Simulation summary

crystal, symmetry, system, method, remark, result
GaN, -, "lithium–manganese complex (Li_Ga–Mn_Ga), lowest-energy structure taken separately for each charge", r²SCAN, not checked against measurements, "lowest principal value of the elastic dipole (positive if it expands the crystal) (charge -1, Fermi level at the valence band top) -1.6 eV; middle principal value of the elastic dipole (positive if it expands the crystal) (charge -1, Fermi level at the valence band top) -0.8 eV; highest principal value of the elastic dipole (positive if it expands the crystal) (charge -1, Fermi level at the valence band top) 3.3 eV"
α-cristobalite SiO₂(101) at a hydroxyl coverage of 4.9 nm⁻² (one OH per silanol Si), -, "reaction O-AlMe2* + H2 → O-AlHMe* + CH4 (co-reactant's ligand exchange; following O-H* + AlMe3 → O-AlMe2* + CH4; the grafted Al is bonded to one O and one OH of the surface), 1.63 nm² surface cell", transition-state theory on HSE06-D3(BJ)//r2SCAN+rVV10 with a CCSD(T) cluster correction, r2SCAN+rVV10 missed its lab check on barriers, "log10 of the rate of crossing the barrier in s⁻¹ (from the gas at 1 Torr, per free site, 100 °C) -21.6; log10 of the rate of crossing the barrier in s⁻¹ (from the gas at 1 Torr, per free site, 200 °C) -16.0; log10 of the rate of crossing the barrier in s⁻¹ (from the gas at 1 Torr, per free site, 300 °C) -12.3; log10 of the rate of crossing the barrier in s⁻¹ (from the gas at 1 Torr, per free site, 400 °C) -9.8"
"gallium zinc oxide (amorphous, 1 Ga per 1 Zn)", -, "O atom (bonded to 1 Ga and 3 Zn; 3.44 Å from the defect) at an O vacancy (charge 0; the missing O was bonded to 2 Ga and 1 Zn; nearest metals Ga at 1.4 Å, Zn at 1.9 Å, Ga at 2.0 Å, Ga at 3.3 Å and Ga at 3.4 Å)", HSE06 on r2SCAN geometries, such values missed their lab check; a learned potential made the glass, quadrupole coupling C_Q of ¹⁷O 2.24 MHz
CH₃ adsorbed on Ir(111) with a precoverage of 7.8 CO nm⁻², -, 1.03 nm² surface supercell, optB88-vdW//rev-vdW-DF2, "the same calculation in rev-vdW-DF2 missed its lab check on clean surfaces; the layer rearranges into a higher form than its reference, and a lower one may exist", adsorption energy (negative if bound) -1.76 eV; change in adsorption energy from the clean surface (positive if weaker) 0.43 eV
CH₃CH₂CH₂(a) → CH₃CH₂CH(a) + H(a) on the Al-terminated (101̄1) face of Ni₂Al₃, -, -, harmonic transition-state theory on RPBE//rev-vdW-DF2, -, "log10 of the forward rate constant in s⁻¹ (200 °C) -1.4; log10 of the forward rate constant in s⁻¹ (300 °C) 1.1; log10 of the forward rate constant in s⁻¹ (400 °C) 2.8; log10 of the backward rate constant in s⁻¹ (300 °C, per site at unit coverages) 0.7"
H₂* on hfac-precovered Ru(0001) (1.9 hfac/nm²), -, "1.59 nm² cell, hfac: hexafluoroacetylacetonate", optB88-vdW//rev-vdW-DF2, the same calculation in rev-vdW-DF2 missed its lab check on clean surfaces, adsorption energy (negative if bound) -0.51 eV
β-Si₃N₄(0001) functionalized with 6.0 NH₂ and 6.0 NH per square nanometer, -, "reaction N-Ti(NMe2)3* + NH3 + NH3 → N-Ti(NH2)(NMe2)2* + HNMe2 + NH3 (co-reactant's ligand exchange; following N-H* + Ti(NMe2)4 → N-Ti(NMe2)3* + HNMe2; the grafted Ti is bonded to one NH of the surface), 1.50 nm² surface cell", r2SCAN+rVV10, this method missed its lab check on barriers, "activation barrier (from the adsorbed state) 0.89 eV; transition-state energy (relative to the separated reactants) 0.15 eV; reverse barrier (from the adsorbed products) 0.49 eV; overall barrier (largest rise from any state to a later one, desorption included) 0.89 eV"
diffusion of silicon along the Σ3 (111)[11̄0] symmetrical tilt grain boundary in body-centered cubic tungsten, -, -, RPBE, the same calculation in r2SCAN missed its lab check, "activation energy including any defect formation (along [1-10]) 2.20 eV; activation energy including any defect formation (along [11-2]) 2.20 eV; activation energy in the easiest direction minus the bulk's -2.48 eV; activation energy in the easiest direction minus the bulk's, plus the segregation energy -3.92 eV"
low-density a-InGaZnO₄ model with ρ = 5.24 g·cm⁻³, -, "O vacancy with one H 2.5 Å away (charge 0; as H on metal; the missing O was bonded to 1 Ga and 2 Zn; the metals nearest to the vacant site are Ga at 1.7 Å, Zn at 1.8 Å, Zn at 2.2 Å, Ga at 3.5 Å and Zn at 3.6 Å)", HSE06, not checked against measurements; a learned potential made the glass, energy relative to the mean of the two neighbouring charge states (positive if this form is never stable) 1.06 eV
ordered Hf₀.₅Zr₀.₅O₂, Pc, "carbon–hydrogen complex (C_O–Hᵢ), O site, CN = 1 Hf + 2 Zr, ⟨d⟩ = 2.11 Å, M = 0 μB (q = +3) and 1 μB (q = +2), metastable geometry for q = +2", HSE06, it has rearranged away from the named sites; one charge is never the lowest (negative U); such energies were too low in their lab check, vertical emission energy if radiative (electron capture at charge +3) 0.22 eV; vertical photoionization energy (electron release from charge +2) 5.15 eV
tantalum–lead neutral-atom pair in isolation, -, "lowest electronic state found, unrestricted calculation", scalar-relativistic Hartree-Fock, unlike r2SCAN's, net number of unpaired spins (1.1 Å apart) 3; net number of unpaired spins (1.8 Å apart) 3; net number of unpaired spins (2 Å apart) 3; net number of unpaired spins (2.2 Å apart) 5; net number of unpaired spins (2.4 Å apart) 5
monoclinic HfO₂, P2₁/c, "scandium–hydrogen complex (Sc_Hf–Hᵢ), charge 0, atom: Hf with 7 O at 2.04 to 2.24 Å, 2.7 Å from the defect", r2SCAN ΔSCF, "such values missed their lab check, which had only other elements; the frozen core may make Hf's shifts 10 to 20% too large", core-level Hf 4f binding-energy shift (relative to the perfect crystal) 0.24 eV; initial-state part of the Hf 4f shift (relative to the perfect crystal) 0.23 eV; final-state (screening) part of the Hf 4f shift (relative to the perfect crystal) 0.01 eV
3C-SiC, F-43m, "interstitial N, net spin 1 μB at charge +2 and 0 μB at charge +1", HISS, the spin is unsure; such values missed their lab check, emission width at 0 K (electron capture at charge +2) 0.52 eV
AlN, -, "scandium–vacancy complex (Sc_Al–V_N), charge 0, spin 1/2, about Cs symmetry, nucleus: Al with 3 N at 1.89 to 1.92 Å, 2.99 Å from the atom with the most spin, mean of 2 alike", PBEsol on HSE06 geometries, the isotropic part lacks core polarization, isotropic ²⁷Al hyperfine coupling a 188 MHz; axial ²⁷Al hyperfine coupling b (A∥ = a + 2b) 13.6 MHz
"Ge(001)-(2×1), bare except at the reaction site", -, "reaction GeH2* → GeH* + H* (decomposition of an adsorbed fragment; the group's H moves to a surface Ge atom that is bonded to its site) bridging neighbouring atoms of two dimers in one row (Ge and Ge), surface cell area 2.56 nm²", RPBE//r2SCAN+rVV10, not checked against measurements; other bonds change too; the surface rearranged as it relaxed, reaction energy -0.34 eV
bond-breaking step HCHO* → HCO* + hydrogen adatom on rhodium (111) with a preadsorbed CO density of 9.9 nm⁻², -, 1.01 nm² surface supercell, r2SCAN+rVV10//rev-vdW-DF2, "the same calculation in rev-vdW-DF2 missed its lab check on clean surfaces' barriers; the barrier may be too high, as the path starts above the reactants' lowest state; any barrier to entering the layer is left out; the slab's lower magnetic state isn't used", energy of the transition state relative to the gas-phase reactant -0.56 eV
corundum (Al₂O₃), -, "fluorine at an interstitial site (Fᵢ), q = +1, without phonon-carrier scattering, orientational average", HSE06 (partly with r2SCAN force constants) + T-matrix and Boltzmann transport, the same calculation in r2SCAN missed its lab check on dopants that give free carriers; the defect's scattering is probably a little low; may not be converged in the phonon mesh, lattice thermal conductivity at 300 K (1e17 defects/cm³) 37.3 W/(m K); lattice thermal conductivity at 300 K (1e18 defects/cm³) 37.2 W/(m K); lattice thermal conductivity at 300 K (1e19 defects/cm³) 35.9 W/(m K); lattice thermal conductivity at 300 K (1e20 defects/cm³) 28.2 W/(m K); lattice thermal conductivity at 300 K (1e21 defects/cm³) 13.8 W/(m K)
ordered Mg₀.₇₅Cd₀.₂₅Te, P4̄3m, "copper replacing cadmium (Cu_Cd), ordered alloy, chemical potentials referenced to the elemental phases", r2SCAN+rVV10 with HSE06 band edges, not checked against measurements, formation energy with Fermi level in mid gap 1.43 eV; most stable charge with Fermi level in mid gap -1 e
decomposition of adsorbed CoH(PF₃)₄ to adsorbed Co(PF₃)₄ and adsorbed H on silicon-terminated CoSi₂(111) with 6.1 preadsorbed silicon atoms per square nanometer, -, 1.49 nm² surface supercell, RPBE//rev-vdW-DF2, "the barrier may be too low, as DFT didn't follow the whole path; the clean surface's cell may differ in width", "energy of the transition state less that on the clean surface, both relative to the gas -0.70 eV"
interstitial O near the interface of amorphous HfO2 on amorphous Al2O3, -, "5.8 Å into the amorphous HfO2 from interface 1, bonded to 3 Hf + 1 O at charge +2, bonded to 4 Hf at charge -2, Fermi level at the VBM of amorphous HfO2, against O2 molecules", HSE06, one site in one model; includes a wider rearrangement of the stack; the defect moves or rebonds away from this site; not converged with the cell's size; its depth differs with its charge; not checked against measurements, formation energy (charge -1) 2.58 eV; formation energy (charge -2) 3.52 eV
"substitutional silicon (Si_Al) near the interface in an amorphous Al₂O₃-on-SiO₂ stack, both layers amorphous", -, "a-Al₂O₃ side, 0.1 Å from interface 2, site with 4 O nearest neighbors", HSE06, one site in one model; a metastable level; includes a wider rearrangement of the stack; not converged with the cell's size; this method missed its lab check; includes rebonding, vertical level above valence band of amorphous Al2O3 (charge 0 to -1) 5.91 eV; relaxation energy after the vertical transition (charge 0 to -1) 2.61 eV; vertical level above valence band of amorphous Al2O3 (charge -1 to 0) 0.76 eV; relaxation energy after the vertical transition (charge -1 to 0) 2.55 eV; mass-weighted displacement ΔQ between the charge states (0/-1) 16.2 amu^½ Å
cubic Y₂O₃, -, "hydrogen–hydrogen complex (Hᵢ–Hᵢ), charge -1, spin 1/2, about C3 symmetry, nucleus: Y with 6 O at 2.29 Å and 1 H at 2.49 Å, 2.49 Å from the atom with the most spin", HSE06, this charge is never the stable one; the isotropic part lacks core polarization, principal ⁸⁹Y hyperfine value (smallest in size) 5.74 MHz; principal ⁸⁹Y hyperfine value (middle in size) 7.21 MHz; principal ⁸⁹Y hyperfine value (largest in size) 7.21 MHz
Sc in place of one Si atom 5.3 Å below the Si-terminated ZrSi2(021) surface, -, axes c < a < b, r2SCAN+rVV10 on rescaled rev-vdW-DF2 geometries, the same calculation in rev-vdW-DF2 missed its lab check on pure metals, "substitution energy (Sc taken from solid Sc, Si returned to solid Si) 1.57 eV"
Ti, P6₃/mmc, "vacancy-mediated cadmium diffusion, Ti-site substitutional–vacancy pair, vacancy also on the Ti site", r²SCAN, not checked against measurements; a structure wasn't relaxed in its final electronic state, migration barrier (within the (001) plane) 0.67 eV; upper bound on the migration barrier (in all three dimensions) 0.87 eV; top of the highest hop in which the guest moves (above the lowest guest-vacancy pair) 0.67 eV; solute-vacancy binding energy (positive if they attract) 0.19 eV
interstitial C atom close to the interface between SiO₂ and 4H-SiC(11̄00), -, "located 0.6 Å inside the amorphous SiO₂ layer from interface 2, coordinated by 1 O + 1 Si at charge +2 and by 3 Si at charge -2", HISS, one site in one model; one charge is only metastable; the same calculation in HSE06 missed its lab check, transition level above valence band of 4H-SiC (+2/+1) -0.04 eV
amorphous In-Zn oxide (In:Zn = 2:1), -, "In atom (with a share of the trapped electrons; neighbours O at 2.21, 2.22, 2.25 and 2.36 Å; nearest metal Zn at 2.72 Å; 1.84 Å from the defect) at an O vacancy with one H 3.8 Å away (charge -1; as H on metal; the missing O was bonded to 3 In and 1 Zn; the metals nearest to the vacant site are Zn at 1.8 Å, In at 1.8 Å, In at 2.2 Å, Zn at 2.9 Å and In at 3.2 Å)", r²SCAN, "not checked against measurements; a learned potential made the glass; it may ionize in a larger cell; metals trap two of the electrons, and in HSE06 such forms are almost never as stable as charge +1; without the cell's charged background, about 0.2 eV higher per unit of positive charge; with the core hole its sign may differ", initial-state In 1s binding-energy shift (relative to its element's mean in the defect-free film) 0.42 eV; initial-state In 1s binding-energy shift (relative to the same atom without the defect) 0.13 eV
polar orthorhombic (Pca21) Hf₀.₅Zr₀.₅O₂ with Y on 12.5% of the cation sites and Mo on 6.25% of the cation sites, -, "fully relaxed, one Hf₁₃Zr₁₃Y₄Mo₂O₆₄ SQS, uniform switching through the tetragonal P4_2/nmc structure", LDA, not checked against measurements; the tetragonal structure is distorted, "switching barrier 28.5 meV per formula unit; energy of the reversed state relative to the start, with the dopants left in place 2.9 meV per formula unit; spontaneous polarization (half the charge switched along c) 52.1 μC/cm²"
gaseous Mg(NH2)2, -, name: diamidomagnesium, binary-encounter-Bethe (BEB) theory on G0W0 levels//ωB97X-D3(BJ), this method missed its lab check, peak total electron-impact ionization cross section 8.98 Å²
"Si(111) surface terminated by one H per top-layer Si, after replacement of 5.2 per nm² of the H by Cl", -, "one impact of a neutral 25 eV Ar atom, normally incident, aimed 1.16 Å from Cl at height 2.0 Å and 1.16 Å from Si at depth 0.1 Å, substrate temperature 0 K, depths relative to the highest substrate atom, negative above it", r2SCAN molecular dynamics, "one trajectory, not a mean", distance from the projectile to its nearest atom (at 1.2 fs) 3.66 Å; distance from the projectile to its nearest atom (at 7.1 fs) 3.05 Å; distance from the projectile to its nearest atom (at 13 fs) 2.47 Å; distance from the projectile to its nearest atom (at 19 fs) 1.99 Å; distance from the projectile to its nearest atom (at 24.1 fs) 1.80 Å; distance from the projectile to its nearest atom (at 26.8 fs) 1.83 Å
clean Cu₂O(111) slab, -, "O atom (bonded to H and C; donating 2 H bonds to O) of intact adsorbed acetylacetone (enol), coverage 0.81 × 10¹⁴ cm⁻²", PBEsol ΔSCF on r2SCAN+rVV10 geometries, "not checked against measurements; another termination may be more stable; the surface is metastable, as it has a lower form; includes a rearrangement of the slab; less sure, as electrons probably drifted into a level that the hole pulls down", core-level O 1s binding-energy shift (relative to O bonded to H and C in gaseous Hacac) -0.08 eV
monoclinic Ga₂O₃, -, "phosphorus replacing oxygen (P_O), on O bonded to 3 Ga at 1.91 Å on average, magnetization 0 μB per cell at charge +1 and 1 μB per cell at charge 0, not the lowest-energy form at charge +1", DD-r2SCAN, "a lower electronic state was found; one charge is never the lowest (negative U); one vibration describes it poorly; from an extrapolated curve; such barriers missed their lab check, and real ones can be far lower", classical capture barrier from the configuration-coordinate curves (electron capture at charge +1) 0.17 eV; Marcus capture barrier (electron capture at charge +1) 0.05 eV
gaseous Sb(SiMe3)Cl2, -, name: dichloro(trimethylsilyl)antimony, ωB97M-V without VV10//ωB97X-D3(BJ), -, dipole moment 3.68 D